Q: What does LC-ωPBE-D3(BJ)/SMD//B3LYP-D4 give for the aqueous oxidation of the Si-Si bond of SiH2(OH)-SiH2BH3⁻ (a cluster model of boron-doped silicon) by H2O2 (stepwise oxidation mechanism, 3 additional explicit waters, etchant concentration 1 mol/L) (remark: this method missed its lab check; the change with temperature is unreliable)?
A: The log10 k (Eyring, per bond, k in s⁻¹, 80 °C, 1 M etchant) is -10.3.

Q: What does LDA on r2SCAN geometries give for slip by 1/6[11-2] on (111) in InAs in F-43m (in the glide set, beside an intrinsic fault, as in twinning) (remark: not checked against measurements)?
A: The unstable stacking fault energy γ_usf relative to the perfect crystal, relaxed only along the fault normal is 1109 mJ/m² and the generalized stacking fault energy (GSFE) at the end of the slip path, referenced to the perfect crystal, relaxed only normal to the fault plane is 36.5 mJ/m².

Task: estimate the r2SCAN+rVV10 result for the band of the symmetric Ru-O stretch of O bonded to three Ru (2 modes per cell) at the reacting site after the step O2 → O* + O* (O2 dissociates at its O-O bond) on bare Ru(0001) (1.0 nm² cell) (remark: the product may have lower forms).
Answer: average interatomic distance in the bonds that stretch 1.993 Å and Cartesian interatomic force constant along the bond 9.7 eV/Å²

Q: What does r2SCAN-D4//ωB97X-D3(BJ) give for the gas-phase dissociation SnMe2(CF3) → SnMe2 + CF3 (remark: not checked against measurements)?
A: The BDE(0 K) is 1.69 eV.